[r2SCAN+rVV10] Cu2CdSiTe2S2 (space group C2): net spin moment = 0.00 μB/atom
[r²SCAN] HoAgGa (space group C2/m) (remark: 4f moments left out): net spin moment = 0.00 μB/atom
[HSE06] CuAu2AsO4 (space group P1): net spin moment = 0.00 μB/atom
[HSE06] ZnBe2Se3 (space group Cc): net spin moment = 0.00 μB/atom
[HSE06] stannite CuZn2GaS4: net spin moment = 0.00 μB/atom
[r2SCAN+rVV10] α-Mg3Bi2 (space group P-3m1): net spin moment = 0.00 μB/atom
[r2SCANh] orthopyroxene ZnSiO3: net spin moment = 0.00 μB/atom
[r2SCAN+rVV10] LiMgAlF6 (space group P321): net spin moment = 0.00 μB/atom